Mg2CaSn2S5 (I4/mmm) / SevenNet-0 (machine-learned potential) / lowest optical phonon at the zone centre (negative if imaginary): 27.07 cm⁻¹
monoclinic ZrPdS4 (P2/m), -1.2% biaxial strain in the (100) plane / rVV10 / lowest optical phonon at the zone centre (negative if imaginary): -86.21 cm⁻¹
Li6O2ClBr (P4/mmm), -2% biaxial strain in the (001) plane / MACE-MPA-0 (machine-learned potential) / lowest optical phonon at the zone centre (negative if imaginary): 110.2 cm⁻¹
cubic ordered AlAs0.75P0.25 (P-43m) / DFT (PBE) / lowest optical phonon at the zone centre (negative if imaginary): 99.86 cm⁻¹ / mean electronic relative permittivity: 9.151
hexagonal diamond silicon, -0.5% biaxial strain in the (10-10) plane / SCC-DFTB (tight binding) / lowest optical phonon at the zone centre (negative if imaginary): 123.8 cm⁻¹
hcp yttrium, -1.2% biaxial strain in the (0001) plane / PET-OMat-S (machine-learned potential) / lowest optical phonon at the zone centre (negative if imaginary): 74.67 cm⁻¹
rhombohedral Hf3CN (R-3) / PET-OMat-S (machine-learned potential) / lowest optical phonon at the zone centre (negative if imaginary): 108.3 cm⁻¹
trigonal silicon ditelluride (SiTe2) (P-3m1) / PBE+D3(BJ) / lowest optical phonon at the zone centre (negative if imaginary): 83.95 cm⁻¹
monoclinic Ta2Nb4C3 (Cm) / MACE-MPA-0 (machine-learned potential) / lowest optical phonon at the zone centre (negative if imaginary): 114.8 cm⁻¹
trigonal ordered Mg0.25Zn0.75O (P3m1), +1.2% biaxial strain in the (11-20) plane / rigid-ion Morse (force field) / lowest optical phonon at the zone centre (negative if imaginary): 74.67 cm⁻¹
scacchite (MnCl2) (R-3m) / rVV10 (remark: not the ground state) / lowest optical phonon at the zone centre (negative if imaginary): 132.7 cm⁻¹
Pt2Ru2GeSi (R3m) / SevenNet-l3i5 (machine-learned potential) / lowest optical phonon at the zone centre (negative if imaginary): 51.74 cm⁻¹